First-principles data

PBEsol gives FrMnBr$_{3}$ in P6$_{3}$/mmc, No. 194 (remark: not the ground state) a ΔE$_{f}$ of -1.30 eV per atom. PBEsol predicts that MgZrRu$_{4}$ in F-43m, No. 216 (+2% biaxial strain in the (001) plane) (remark: without LO-TO splitting) has a highest optical phonon frequency at Γ of 315 cm^-1. PBEsol predicts that SrAl$_{2}$SnSi in I4mm, No. 107 (remark: without LO-TO splitting) has a highest optical phonon frequency at Γ of 307 cm^-1. HSE06 predicts that CdSn$_{2}$Se$_{2}$Te in P3m1, No. 156 (remark: doubtful: it includes the strain energy of another functional's geometry) has a ΔE$_{f}$ of -0.40 eV per atom. SevenNet-l3i5+D3(BJ) (machine-learned potential) predicts that BeZnSeTe in R3m, No. 160 (remark: without LO-TO splitting) has a highest optical phonon frequency at Γ of 519 cm^-1. rMS-RPBEl predicts that Ti$_{2}$Al in P6$_{3}$/mmc, No. 194 (on the lattice of Ti2Sn) has a near-Fermi-level density of states (DOS, window half-width ≈ 0.2 eV) of 1.272 states/eV per atom. HSE06 predicts that MgGa$_{2}$GeN$_{4}$ in I-4, No. 82 has a calculated band gap of 3.30 eV. LDA predicts that ZnCdS2 in P-4m2 (remark: doubtful: it includes the strain energy of another functional's geometry) has an excess enthalpy over a mechanical mixture of F-43m ZnS and F-43m CdS of 16.04 meV/atom.